Relaxed structures from a DFT study of S on P's site next to a vacancy of In in InP (F-43m)

They can include metastable forms and reference structures, such as a clean host or a free molecule. Learned potentials proposed many of the starting structures, and made any amorphous part.

A periodic cell (In127P127S, charge -2), relaxed in DD-r2SCAN (10.3% exact exchange):
255
Lattice="-11.784 11.784 11.784 11.784 -11.784 11.784 11.784 11.784 -11.784" pbc="T T T"
P 10.309 13.254 -10.31
P 13.253 7.365 -7.365
P 10.305 10.306 -7.363
In 8.81 8.813 -5.917
In 14.725 8.839 -5.89
In 11.778 11.779 -5.892
In 8.832 14.72 -5.891
P 13.254 4.416 -4.417
P 10.305 7.367 -4.424
P 7.36 10.303 -4.427
In 8.827 5.885 -2.962
In 5.872 8.817 -2.979
In 11.778 8.838 -2.951
In 8.831 11.776 -2.953
In 5.894 14.723 -2.951
In 14.727 5.89 -2.945
In 2.945 11.783 -2.947
In 2.947 17.678 -2.945
P 4.419 4.419 -1.486
P 10.309 4.42 -1.476
P 16.204 4.415 -1.474
P 1.475 7.363 -1.475
P 7.357 7.365 -1.485
P 13.256 7.368 -1.473
P 4.421 10.304 -1.481
P 10.31 10.312 -1.474
P 1.472 13.257 -1.473
P 7.367 13.256 -1.474
P 4.422 16.201 -1.474
In 2.949 2.948 -0.01
In 8.842 2.939 -0.002
In 14.733 2.935 0.002
In 5.889 5.888 -0.01
In 11.782 5.892 -0.002
In 2.946 8.838 -0.003
In 8.832 8.838 -0.01
In -0.007 11.791 0.006
In 5.894 11.779 -0.007
In 2.946 14.731 0.002
P 1.47 -1.471 1.47
P 4.42 1.472 1.47
P 10.318 1.464 1.471
P 16.203 1.46 1.473
P 1.474 4.417 1.472
P 7.366 4.417 1.47
P 13.258 4.418 1.472
P 19.15 4.415 1.472
P -1.474 7.365 1.473
P 4.42 7.363 1.472
P 10.309 7.368 1.47
P 1.472 10.312 1.473
P 7.367 10.313 1.474
P 4.422 13.256 1.472
P 1.469 16.203 1.473
In 5.895 -2.946 2.946
In 2.943 0.001 2.945
In 8.839 -0.001 2.947
In 14.728 -0.024 2.948
In 20.611 -0.016 2.939
In -0.002 2.944 2.946
In 5.89 2.947 2.946
In 11.784 2.943 2.946
In 17.673 2.935 2.943
In -2.947 5.89 2.948
In 2.945 5.892 2.948
In 8.837 5.894 2.945
In 14.729 5.894 2.946
In 5.894 8.839 2.946
In 11.786 8.849 2.94
In 2.947 11.785 2.948
In 8.853 11.795 2.939
In 5.902 14.732 2.943
In 2.943 17.676 2.946
In -0.011 20.619 2.94
In 11.785 -2.948 2.95
In -0.002 8.839 2.951
In -0.012 14.732 2.95
S 13.234 -4.397 4.441
P 4.419 -1.472 4.419
P 10.31 -1.473 4.425
P 16.203 -1.514 4.39
P 1.472 1.472 4.422
P 7.364 1.473 4.42
P 13.259 1.471 4.417
P 19.141 1.461 4.42
P -1.475 4.416 4.422
P 4.418 4.419 4.423
P 10.31 4.419 4.419
P 16.204 4.418 4.418
P -4.419 7.367 4.419
P 1.472 7.365 4.423
P 7.365 7.365 4.422
P 13.257 7.369 4.419
P -1.478 10.316 4.416
P 4.422 10.313 4.422
P 10.316 10.316 4.421
P 1.47 13.256 4.419
P 7.376 13.265 4.42
P -1.484 16.204 4.418
P 4.42 16.201 4.418
In 5.895 -5.892 5.892
In 11.786 -5.888 5.89
In 8.832 -2.944 5.894
In 14.725 -2.948 5.89
In 5.885 0.007 5.899
In 11.782 0.005 5.894
In 17.656 -0.034 5.871
In 2.942 2.948 5.903
In 14.73 2.943 5.892
In 8.831 2.952 5.899
In -5.89 5.892 5.893
In 0.002 5.886 5.903
In 5.889 5.896 5.903
In 11.782 5.897 5.894
In -2.941 8.838 5.898
In 2.951 8.835 5.903
In 8.843 8.844 5.892
In -5.888 11.802 5.892
In -0.001 11.779 5.898
In 5.902 11.79 5.893
In -2.965 14.726 5.892
In 2.946 14.728 5.893
In -0.011 17.67 5.889
P 16.203 -4.449 7.324
P 4.419 -4.419 7.366
P 10.31 -4.413 7.365
P 1.475 -1.468 7.37
P 7.362 -1.47 7.368
P 13.25 -1.473 7.365
P -1.474 1.471 7.367
P 4.42 1.479 7.374
P 10.307 1.476 7.368
P 16.205 1.464 7.358
P -4.417 4.42 7.367
P 1.474 4.42 7.376
P 7.359 4.418 7.374
P 13.256 4.419 7.366
P -7.362 7.368 7.367
P -1.468 7.367 7.37
P 4.418 7.363 7.376
P 10.306 7.362 7.37
P -4.418 10.312 7.365
P 1.471 10.306 7.37
P 7.366 10.311 7.367
P -1.475 13.255 7.365
P 4.417 13.254 7.367
P -4.432 16.214 7.351
In 8.839 -5.892 8.837
In 14.728 -5.89 8.814
In 5.885 -2.939 8.845
In 11.782 -2.944 8.843
In 8.828 0.009 8.848
In 11.777 2.952 8.845
In -2.931 5.885 8.849
In -5.882 8.838 8.844
In 11.783 8.844 8.833
In -2.939 11.776 8.845
In 2.953 11.768 8.849
In 8.845 11.79 8.83
In -5.889 14.726 8.815
In -0.001 14.72 8.844
In 5.898 14.727 8.834
In 2.937 0.017 8.855
In 0 2.942 8.856
In 5.869 2.969 8.871
In 2.949 5.889 8.875
In 8.82 5.9 8.855
In 0.025 8.813 8.865
In 5.896 8.838 8.856
P 10.318 -7.367 10.303
P 7.364 -4.418 10.311
P 4.42 -1.464 10.317
P 10.307 -1.47 10.314
P 1.486 1.493 10.331
P 7.359 1.478 10.316
P -1.459 4.43 10.323
P 4.414 4.423 10.346
P 10.302 4.418 10.317
P -4.408 7.365 10.319
P 1.479 7.358 10.342
P 7.345 7.351 10.331
P 13.254 7.365 10.311
P -7.367 10.313 10.308
P -1.465 10.303 10.316
P 4.407 10.297 10.323
P 10.309 10.311 10.31
P 1.472 13.245 10.319
P -4.419 13.256 10.309
P 7.365 13.255 10.31
In 8.842 -8.841 11.777
In 5.89 -5.892 11.786
In 11.784 -5.892 11.781
In 2.942 -2.935 11.787
In 8.831 -2.939 11.79
In 0 0.018 11.78
In 5.869 0.033 11.807
In -2.924 2.942 11.78
In 8.805 2.969 11.807
In -5.882 5.888 11.786
In 11.772 5.896 11.787
In -8.838 8.839 11.782
In -2.913 8.817 11.804
In 8.819 8.838 11.78
In -5.886 11.779 11.782
In 0.02 11.75 11.804
In 5.895 11.761 11.78
In 2.867 3.041 11.879
In 0.112 5.786 11.859
In 5.797 5.97 11.879
In 3.051 8.726 11.859
P 4.418 -4.416 13.257
P 1.474 -1.462 13.258
P 7.359 -1.464 13.256
P -1.459 1.485 13.268
P 4.414 1.508 13.262
P 10.302 1.479 13.256
P -4.407 4.419 13.257
P 7.329 4.423 13.262
P -1.432 7.335 13.257
P -7.364 7.363 13.256
P 10.3 7.363 13.258
P -4.411 10.304 13.255
P 1.502 10.27 13.257
P 7.352 10.297 13.268
P 1.65 4.593 13.432
P 4.244 7.187 13.432
In 0.112 3.021 14.625
In 5.816 8.726 14.625
In 5.889 -2.935 14.734
In 2.949 0.037 14.727
In 8.82 0.017 14.738
In -2.923 5.894 14.732
In 8.8 5.889 14.727
In 5.797 3.041 14.808
P 4.244 4.593 16.025
P 4.418 -1.462 16.202
P 1.479 1.504 16.196
P 7.345 1.493 16.189
P -1.432 4.418 16.174
P -4.417 7.363 16.201
P 7.334 7.358 16.196
In 3.051 3.021 17.564
In 5.816 5.786 17.564
In 2.951 -2.935 17.673
In 0.025 0.027 17.651
In -2.913 2.966 17.656
P 1.471 -1.468 19.144
P -1.465 1.478 19.141
P 4.407 1.485 19.135
P -4.411 4.417 19.142
P 1.502 4.418 19.108
In 2.953 0.011 20.606
In 0.02 2.966 20.589
P 1.472 1.481 22.083
In -0.001 0.006 23.558

A periodic cell (In127P127S, charge -1, net moment 1 μB), relaxed in r2SCAN:
255
Lattice="-11.8135 11.8135 11.8135 11.8135 -11.8135 11.8135 11.8135 11.8135 -11.8135" pbc="T T T"
In 11.816 8.864 -8.86
P 7.384 7.384 -7.383
P 13.289 7.384 -7.383
P 10.335 10.342 -7.382
In 5.907 5.904 -5.906
In 11.813 5.906 -5.907
In 8.86 8.863 -5.906
In 8.839 14.777 -5.93
P 13.286 4.428 -4.428
P 4.43 7.384 -4.429
P 10.336 7.385 -4.428
P 7.383 10.342 -4.429
S 7.373 16.225 -4.44
In 8.859 5.904 -2.954
In 14.763 5.908 -2.955
In 5.907 8.863 -2.952
In 11.812 8.866 -2.953
In 8.859 11.826 -2.954
In 5.883 14.777 -2.974
In 2.967 17.718 -2.956
In 2.954 5.905 -2.95
P 19.198 1.479 -1.479
P 4.429 4.426 -1.475
P 10.335 4.427 -1.477
P 16.24 4.431 -1.477
P 1.477 7.384 -1.475
P 7.384 7.385 -1.476
P 13.29 7.388 -1.474
P 4.43 10.342 -1.478
P 10.335 10.346 -1.478
P 1.48 13.299 -1.474
P 7.381 13.319 -1.498
P 4.463 16.274 -1.474
P 1.485 19.198 -1.477
In 0.003 0.005 0.004
In 8.856 2.942 -0.005
In 14.757 2.948 -0.008
In 2.949 2.951 0.006
In -0.003 5.91 0.007
In 5.905 5.906 0
In 11.811 5.906 -0.002
In 2.953 8.864 0.003
In 8.86 8.866 0
In 0.003 11.818 0.004
In 5.907 11.835 -0.013
In 2.977 14.787 -0.017
In 0.007 17.724 -0.002
P 1.478 -1.476 1.475
P 19.196 -1.476 1.475
P -1.474 1.485 1.481
P 4.431 1.473 1.474
P 10.336 1.468 1.469
P 16.238 1.474 1.47
P 1.47 4.429 1.484
P 7.385 4.428 1.473
P 13.289 4.43 1.476
P -1.478 7.384 1.486
P 4.429 7.384 1.476
P 10.338 7.388 1.477
P 1.474 10.338 1.479
P 7.381 10.35 1.467
P -1.481 13.279 1.489
P 4.431 13.299 1.475
P 1.483 16.243 1.471
P -1.476 19.198 1.478
P 4.434 19.191 1.471
In 8.853 -0.015 2.936
In 14.76 -0.003 2.947
In 20.674 0.002 2.949
In 11.805 2.948 2.945
In 17.713 2.954 2.939
In 5.904 8.869 2.948
In 8.857 11.828 2.946
In 0.006 14.764 2.95
In 5.908 14.782 2.949
In 2.96 17.725 2.946
In 2.95 0.005 2.955
In -0.018 2.973 2.978
In 5.907 2.95 2.95
In -2.957 5.905 2.968
In 2.946 5.912 2.961
In 8.858 5.908 2.951
In 14.766 5.908 2.953
In 0 8.865 2.972
In 11.819 8.864 2.956
In -2.946 11.789 2.981
In 2.954 11.818 2.95
In -2.951 17.718 2.955
P 13.287 -4.427 4.429
P 4.428 -1.474 4.429
P 10.333 -1.475 4.431
P 16.24 -1.479 4.427
P 1.474 1.485 4.432
P 7.386 1.472 4.424
P 13.282 1.474 4.425
P 19.183 1.475 4.42
P 4.434 4.431 4.425
P 10.336 4.431 4.427
P 16.241 4.421 4.428
P 1.471 7.377 4.435
P 7.382 7.389 4.426
P 13.298 7.388 4.436
P 4.429 10.339 4.429
P 10.337 10.345 4.424
P -4.433 13.278 4.439
P 1.473 13.286 4.432
P 7.38 13.296 4.43
P -1.476 16.239 4.43
P 4.424 16.245 4.435
P -1.475 4.461 4.463
P -4.401 7.375 4.474
P -1.493 10.301 4.464
In 5.906 -5.901 5.902
In 11.815 -5.908 5.906
In 8.855 -2.956 5.902
In 14.764 -2.955 5.906
In 2.947 -2.945 5.905
In -0.014 0.022 5.908
In 5.905 0.003 5.904
In 11.806 0 5.906
In 17.716 -0.004 5.903
In 2.949 2.969 5.909
In 8.856 2.952 5.903
In 14.752 2.954 5.901
In 5.901 5.913 5.907
In 11.813 5.909 5.904
In 17.718 5.894 5.906
In 2.938 8.865 5.905
In 8.859 8.865 5.903
In -5.88 11.777 5.934
In -0.002 11.794 5.907
In 5.903 11.816 5.905
In -2.95 14.755 5.91
In 2.949 14.764 5.908
In -0.069 6.019 5.991
In -2.858 8.755 6.037
P 7.381 -7.382 7.383
P 4.425 -4.425 7.383
P 10.336 -4.43 7.383
P 1.466 -1.463 7.382
P 7.382 -1.475 7.383
P 13.288 -1.476 7.383
P -1.499 1.506 7.382
P 4.429 1.482 7.381
P 10.334 1.479 7.386
P 16.233 1.475 7.37
P 7.382 4.431 7.382
P 13.287 4.434 7.384
P 1.475 4.458 7.356
P -7.341 7.375 7.413
P 4.423 7.385 7.382
P 10.336 7.387 7.382
P -4.416 10.293 7.398
P 1.458 10.318 7.394
P 7.382 10.338 7.383
P -7.375 13.278 7.382
P -1.48 13.278 7.385
P 4.423 13.286 7.387
P -4.431 16.239 7.384
P -1.627 7.176 7.584
In -0.011 3.009 8.831
In -0.092 8.78 8.779
In 8.859 -5.907 8.86
In 11.811 -2.954 8.862
In 5.902 -2.949 8.86
In 2.945 0.015 8.858
In 8.859 -0.001 8.863
In 14.761 0.003 8.861
In 5.905 2.954 8.863
In 11.813 2.956 8.861
In 2.938 5.91 8.866
In 8.859 5.906 8.86
In 5.901 8.858 8.856
In 11.821 8.859 8.862
In -8.833 11.789 8.868
In -2.949 11.779 8.865
In 2.935 11.799 8.854
In 8.862 11.813 8.859
In -5.904 14.755 8.865
In -0.006 14.756 8.856
In 5.902 14.766 8.857
In -5.777 8.755 8.956
P -4.23 7.176 10.187
P 10.341 -7.384 10.336
P 7.381 -4.426 10.337
P 4.423 -1.468 10.338
P 10.337 -1.475 10.341
P 1.458 1.502 10.324
P 7.382 1.474 10.343
P 4.43 4.433 10.337
P 10.335 4.43 10.342
P 1.472 7.41 10.32
P 7.382 7.384 10.337
P -7.35 10.301 10.321
P -1.48 10.301 10.334
P 4.43 10.339 10.334
P 10.34 10.338 10.338
P -10.326 13.279 10.333
P -4.43 13.278 10.335
P 1.468 13.282 10.337
P -1.452 4.444 10.362
In -5.823 6.019 11.745
In -3.036 8.78 11.723
In 8.86 -8.858 11.814
In 5.903 -5.904 11.814
In 8.861 -2.955 11.822
In 2.955 -2.949 11.82
In -0.005 0.02 11.809
In 5.907 -0.005 11.824
In 8.862 2.947 11.822
In -2.984 3.01 11.803
In 2.946 2.961 11.811
In 5.905 5.905 11.816
In -0.007 5.96 11.807
In -8.843 8.865 11.814
In 2.945 8.861 11.803
In 8.861 8.86 11.812
In -5.908 11.793 11.813
In -0.021 11.785 11.793
In 5.905 11.813 11.807
P 7.383 -7.38 13.288
P 4.435 -4.425 13.299
P 1.473 -1.465 13.287
P 7.381 -1.486 13.304
P -1.49 1.502 13.273
P 4.424 1.478 13.291
P 1.467 4.442 13.281
P 7.383 4.427 13.295
P -4.458 4.458 13.29
P -1.495 7.41 13.286
P 4.428 7.386 13.288
P -4.42 10.318 13.273
P 1.474 10.337 13.288
In 5.927 -2.975 14.801
In 2.96 -0.006 14.775
In 5.909 2.944 14.774
In -0.003 2.961 14.761
In -2.948 5.91 14.752
In 2.95 5.91 14.765
In -5.909 8.865 14.752
In -0.011 8.861 14.759
In 5.905 8.858 14.765
P 1.476 1.478 16.239
P -1.478 4.433 16.244
P 4.428 4.428 16.243
P -4.432 7.385 16.237
P 4.438 -1.483 16.252
In 2.987 -2.975 17.741
In 0.01 -0.005 17.722
In 2.96 2.944 17.724
In -2.951 2.954 17.72
P 1.49 -1.486 19.196
P -1.472 1.474 19.196
P 1.481 4.427 19.197
In 0.007 2.947 20.676

A periodic cell (In127P127S, charge -2), relaxed in r2SCAN:
255
Lattice="-11.8135 11.8135 11.8135 11.8135 -11.8135 11.8135 11.8135 11.8135 -11.8135" pbc="T T T"
P 10.334 13.287 -10.336
P 13.286 7.383 -7.383
P 10.331 10.331 -7.382
In 8.832 8.834 -5.932
In 14.762 8.862 -5.905
In 11.807 11.808 -5.907
In 8.854 14.756 -5.906
P 13.287 4.427 -4.428
P 10.331 7.385 -4.435
P 7.378 10.328 -4.439
In 8.848 5.899 -2.97
In 14.764 5.905 -2.952
In 5.886 8.839 -2.988
In 11.807 8.86 -2.959
In 2.952 11.813 -2.954
In 8.853 11.806 -2.961
In 5.909 14.76 -2.958
In 2.955 17.722 -2.952
P 4.43 4.43 -1.49
P 10.334 4.431 -1.48
P 16.245 4.426 -1.478
P 1.479 7.381 -1.479
P 7.375 7.384 -1.489
P 13.29 7.386 -1.477
P 4.432 10.329 -1.485
P 10.336 10.338 -1.478
P 1.475 13.291 -1.476
P 7.386 13.289 -1.477
P 4.433 16.242 -1.478
In 8.864 2.946 -0.002
In 14.77 2.942 0.002
In 2.957 2.955 -0.011
In 5.904 5.903 -0.011
In 11.812 5.906 -0.002
In 17.718 5.907 0.002
In 2.953 8.86 -0.003
In 8.854 8.86 -0.01
In -0.007 11.82 0.007
In 5.909 11.809 -0.007
In 2.953 14.769 0.002
P 1.473 -1.475 1.474
P 4.431 1.475 1.473
P 10.344 1.468 1.474
P 16.243 1.463 1.477
P 1.478 4.428 1.475
P 7.384 4.429 1.473
P 13.291 4.429 1.475
P 19.198 4.426 1.475
P -1.478 7.383 1.477
P 4.431 7.382 1.475
P 10.335 7.386 1.473
P 1.476 10.337 1.477
P 7.386 10.339 1.478
P 4.433 13.289 1.475
P 1.473 16.244 1.477
In 20.662 -0.017 2.946
In 17.718 2.943 2.95
In 11.816 8.871 2.948
In 8.876 11.825 2.946
In 5.917 14.769 2.95
In -0.011 20.671 2.948
In 5.909 -2.954 2.953
In 11.815 -2.955 2.959
In 2.951 0.001 2.952
In 8.861 -0.001 2.954
In 14.764 -0.025 2.956
In -0.002 2.951 2.953
In 5.905 2.955 2.953
In 11.813 2.95 2.953
In -2.955 5.905 2.956
In 2.953 5.907 2.956
In 8.859 5.909 2.952
In 14.766 5.909 2.954
In -0.002 8.862 2.958
In 5.909 8.861 2.953
In 2.955 11.814 2.956
In -0.012 14.769 2.958
In 2.951 17.72 2.954
S 13.271 -4.411 4.449
P 4.43 -1.476 4.43
P 10.336 -1.476 4.437
P 16.244 -1.52 4.4
P 1.476 1.476 4.433
P 7.382 1.477 4.431
P 13.292 1.474 4.428
P 19.189 1.464 4.431
P -1.479 4.427 4.433
P 4.429 4.43 4.434
P 10.336 4.43 4.43
P 16.245 4.429 4.429
P -4.43 7.386 4.43
P 1.476 7.383 4.434
P 7.384 7.384 4.433
P 13.29 7.387 4.43
P -1.482 10.341 4.427
P 4.433 10.338 4.433
P 10.342 10.342 4.432
P 1.474 13.289 4.43
P 7.395 13.298 4.431
P -1.489 16.244 4.429
P 4.431 16.242 4.429
In 5.909 -5.907 5.907
In 11.815 -5.901 5.905
In 8.854 -2.951 5.909
In 14.761 -2.955 5.905
In 5.899 0.007 5.914
In 11.811 0.006 5.909
In 17.699 -0.035 5.886
In 2.949 2.956 5.918
In 8.853 2.96 5.914
In 14.767 2.95 5.907
In -5.905 5.906 5.908
In 0.002 5.901 5.918
In 5.904 5.911 5.918
In 11.811 5.911 5.908
In -2.948 8.86 5.913
In 2.959 8.857 5.918
In 8.865 8.866 5.907
In -5.903 11.832 5.907
In 0 11.808 5.913
In 5.917 11.819 5.907
In -2.972 14.763 5.907
In 2.953 14.764 5.908
In -0.011 17.714 5.904
P 16.244 -4.461 7.341
P 4.43 -4.43 7.384
P 10.336 -4.424 7.384
P 1.479 -1.472 7.388
P 7.38 -1.473 7.387
P 13.283 -1.476 7.384
P -1.477 1.475 7.385
P 4.431 1.483 7.393
P 10.333 1.48 7.387
P 16.246 1.468 7.376
P -4.427 4.431 7.386
P 1.478 4.431 7.395
P 7.377 4.429 7.393
P 13.29 4.43 7.384
P -7.381 7.386 7.385
P -1.472 7.385 7.389
P 4.429 7.382 7.395
P 10.332 7.381 7.388
P -4.429 10.338 7.384
P 1.475 10.331 7.389
P 7.385 10.337 7.385
P -1.479 13.288 7.384
P 4.428 13.287 7.386
P -4.444 16.255 7.368
In 14.764 -5.905 8.836
In -5.903 14.763 8.837
In 8.861 -5.906 8.859
In 11.811 -2.951 8.866
In 5.899 -2.946 8.867
In 2.944 0.018 8.878
In 8.85 0.01 8.87
In 0 2.949 8.879
In 5.883 2.976 8.893
In 11.806 2.96 8.867
In -2.937 5.899 8.872
In 2.956 5.903 8.898
In 8.842 5.916 8.878
In 0.025 8.834 8.888
In -5.897 8.86 8.866
In 5.91 8.86 8.879
In 11.813 8.866 8.855
In -2.946 11.805 8.867
In 2.961 11.797 8.872
In 8.868 11.82 8.852
In -0.001 14.756 8.866
In 5.913 14.764 8.855
P 10.344 -7.386 10.328
P 7.383 -4.429 10.337
P 4.431 -1.468 10.343
P 10.333 -1.473 10.34
P 7.377 1.482 10.343
P 10.327 4.429 10.343
P -4.418 7.384 10.345
P 13.287 7.384 10.336
P -7.385 10.339 10.334
P -1.468 10.328 10.342
P 10.335 10.337 10.335
P -4.43 13.289 10.334
P 1.476 13.278 10.345
P 7.384 13.287 10.336
P 1.491 1.498 10.358
P -1.461 4.442 10.351
P 4.425 4.435 10.373
P 1.484 7.376 10.369
P 7.362 7.369 10.358
P 4.418 10.321 10.351
In 8.864 -8.863 11.807
In 11.813 -5.907 11.811
In 2.949 -2.942 11.816
In 8.853 -2.947 11.82
In 0 0.018 11.81
In 5.883 0.033 11.837
In -2.931 2.95 11.81
In 8.827 2.976 11.837
In -5.896 5.903 11.816
In 11.802 5.911 11.816
In -2.919 8.839 11.834
In -8.86 8.861 11.811
In 8.841 8.86 11.81
In -5.9 11.809 11.811
In 0.021 11.779 11.834
In 5.91 11.79 11.81
In 2.874 3.049 11.91
In 0.115 5.799 11.891
In 5.81 5.986 11.91
In 3.06 8.745 11.891
P 4.429 -4.427 13.29
P 1.478 -1.465 13.291
P 7.377 -1.468 13.289
P -1.461 1.49 13.302
P 4.425 1.513 13.295
P 10.327 1.483 13.289
P -4.417 4.43 13.29
P 7.347 4.435 13.295
P -7.383 7.382 13.289
P -1.434 7.353 13.29
P 10.325 7.382 13.291
P -4.422 10.329 13.288
P 1.507 10.294 13.29
P 7.369 10.321 13.302
P 1.662 4.611 13.471
P 4.249 7.198 13.471
In 0.115 3.031 14.66
In 5.829 8.745 14.66
In 5.904 -2.942 14.771
In 2.956 0.038 14.764
In 8.842 0.018 14.776
In 5.81 3.049 14.846
In -2.929 5.909 14.769
In 8.822 5.903 14.764
P 4.249 4.611 16.058
P 4.429 -1.465 16.242
P 1.484 1.509 16.236
P 7.362 1.498 16.229
P -1.434 4.429 16.213
P -4.428 7.381 16.241
P 7.351 7.376 16.236
In 3.06 3.031 17.605
In 5.829 5.799 17.605
In 2.959 -2.943 17.718
In 0.025 0.028 17.695
In -2.919 2.974 17.699
P 1.475 -1.471 19.192
P -1.468 1.481 19.188
P 4.418 1.49 19.181
P -4.422 4.428 19.19
P 1.507 4.429 19.154
In 0.021 2.974 20.639
In 2.961 0.011 20.657
P 1.476 1.485 22.138
In -0.001 0.006 23.617
